Calculated properties

monoclinic Sr<sub>4</sub>CeHfO<sub>8</sub> (P2/m) was studied in DFT (r2SCAN), where its cerium 5d occupation number per atom equals 1.5, its occupied Ce 5d band center relative to the valence band maximum equals -2.02 eV, its cerium 4f occupation number per atom equals 0.9, its occupied Ce 4f band center relative to the valence band maximum equals -0.74 eV, its hafnium 5d occupation number per atom equals 1.7 and its occupied Hf 5d band center relative to the valence band maximum equals -2.46 eV.

orthorhombic Sc<sub>6</sub>CuIn<sub>5</sub> (Cmmm) was studied in DFT (r2SCAN), where its scandium 3d occupation number per atom equals 1.9, its Sc 3d-band center vs. E<sub>F</sub> (occupied states) equals -1.42 eV, its copper 3d occupation number per atom equals 9.7, its Cu 3d-band center vs. E<sub>F</sub> (occupied states) equals -2.80 eV, its indium 5s occupation number per atom equals 1.2 and its In 5s-band center vs. E<sub>F</sub> (occupied states) equals -5.91 eV.

triclinic C<sub>10</sub>H<sub>6</sub>AgNO<sub>2</sub> (P-1) was studied in r2SCAN+rVV10, where its silver 4d occupation number per atom equals 9.8, its occupied Ag 4d band center relative to the valence band maximum equals -2.23 eV, its carbon 2p occupation number per atom equals 2.6, its occupied C 2p band center relative to the valence band maximum equals -5.60 eV, its oxygen 2p occupation number per atom equals 4.7 and its occupied O 2p band center relative to the valence band maximum equals -4.02 eV.

rhombohedral As<sub>2</sub>Se<sub>2</sub>S (R3m) was studied in r2SCAN+rVV10, where its arsenic 4s occupation number per atom equals 1.9, its occupied As 4s band center relative to the valence band maximum equals -10.35 eV, its arsenic 4p occupation number per atom equals 2.7, its selenium 4p occupation number per atom equals 4.3, its occupied Se 4p band center relative to the valence band maximum equals -3.01 eV and its sulfur 3p occupation number per atom equals 4.4.

triclinic ZrFe<sub>3</sub>Co<sub>3</sub>Ga<sub>6</sub> (P-1) was studied in DFT (r2SCAN), where its gallium 4s occupation number per atom equals 1.2, its Ga 4s-band center vs. E<sub>F</sub> (occupied states) equals -6.93 eV, its gallium 4p occupation number per atom equals 2.4 and its Ga 4p-band center vs. E<sub>F</sub> (occupied states) equals -3.84 eV.

Within DFT (r2SCAN), monoclinic LaNi<sub>3</sub>Cu<sub>9</sub> (C2/m) is found to have a lanthanum 5d occupation number per atom of 2.5, a La 5d-band center vs. E<sub>F</sub> (occupied states) of -3.22 eV, a lanthanum 4f occupation number per atom of 0.2, a La 4f-band center vs. E<sub>F</sub> (occupied states) of -2.26 eV, a nickel 3d occupation number per atom of 9.0 and a Ni 3d-band center vs. E<sub>F</sub> (occupied states) of -1.67 eV.

Within DFT (r2SCAN), monoclinic La<sub>3</sub>Co<sub>3</sub>Au (P2<sub>1</sub>/m) is found to have a lanthanum 5d occupation number per atom of 2.3, a La 5d-band center vs. E<sub>F</sub> (occupied states) of -1.71 eV, a lanthanum 4f occupation number per atom of 0.2, a La 4f-band center vs. E<sub>F</sub> (occupied states) of -1.60 eV, a cobalt 3d occupation number per atom of 7.8 and a Co 3d-band center vs. E<sub>F</sub> (occupied states) of -2.40 eV.

RbMnW2O8 (C2/m) was studied in r2SCAN+U, where its oxygen 2p occupation number per atom equals 4.9 and its occupied O 2p band center relative to the valence band maximum equals -2.68 eV.

monoclinic Hg<sub>2</sub>(CN<sub>2</sub>)Cl<sub>2</sub> (P2<sub>1</sub>/c) was studied in DFT (r2SCAN), where its chlorine 3p occupation number per atom equals 5.7 and its occupied Cl 3p band center relative to the valence band maximum equals -1.85 eV.

Within DFT (r2SCAN), monoclinic Mg<sub>3</sub>MoN<sub>4</sub> (C2/m) is found to have a molybdenum 4d occupation number per atom of 3.8, an occupied Mo 4d band center relative to the valence band maximum of -4.16 eV, a nitrogen 2p occupation number per atom of 4.5 and an occupied N 2p band center relative to the valence band maximum of -2.58 eV.

PrCo2As2 (I4/mmm, #139) was studied in DFT (r2SCAN), where its arsenic 4p occupation number per atom equals 3.7 and its As 4p-band center vs. E<sub>F</sub> (occupied states) equals -4.54 eV.

Within r2SCAN+rVV10, triclinic C<sub>16</sub>H<sub>14</sub>N<sub>2</sub>O<sub>2</sub> (P-1) is found to have a carbon 2p occupation number per atom of 2.8, an occupied C 2p band center relative to the valence band maximum of -5.04 eV, a hydrogen 1s occupation number per atom of 0.6, an occupied H 1s band center relative to the valence band maximum of -5.81 eV, an oxygen 2p occupation number per atom of 4.6 and an occupied O 2p band center relative to the valence band maximum of -4.71 eV.

Within r2SCAN+rVV10, triclinic C<sub>12</sub>H<sub>14</sub>I<sub>2</sub>N<sub>2</sub>O<sub>8</sub> (P-1) is found to have a carbon 2p occupation number per atom of 2.9, an occupied C 2p band center relative to the valence band maximum of -4.09 eV, a hydrogen 1s occupation number per atom of 0.7, an occupied H 1s band center relative to the valence band maximum of -4.82 eV, an oxygen 2p occupation number per atom of 4.9 and an occupied O 2p band center relative to the valence band maximum of -1.38 eV.

K2Sc2SnSe6 (C2/m) was studied in r2SCAN+rVV10, where its potassium 3p occupation number per atom equals 6.0, its occupied K 3p band center relative to the valence band maximum equals -13.51 eV, its scandium 3d occupation number per atom equals 1.6, its tin 5s occupation number per atom equals 1.2, its occupied Sn 5s band center relative to the valence band maximum equals -7.48 eV and its tin 5p occupation number per atom equals 2.0.

Within DFT (r2SCAN), tetragonal Mg<sub>4</sub>NiAg<sub>3</sub> (P4/mmm) is found to have a nickel 3d occupation number per atom of 9.1, a Ni 3d-band center vs. E<sub>F</sub> (occupied states) of -1.46 eV, a silver 4d occupation number per atom of 9.9 and an Ag 4d-band center vs. E<sub>F</sub> (occupied states) of -5.43 eV.

orthorhombic Tm<sub>3</sub>Fe<sub>2</sub>Ge<sub>3</sub> (Cmcm) was studied in DFT (r2SCAN), where its germanium 4p occupation number per atom equals 3.2 and its Ge 4p-band center vs. E<sub>F</sub> (occupied states) equals -2.97 eV.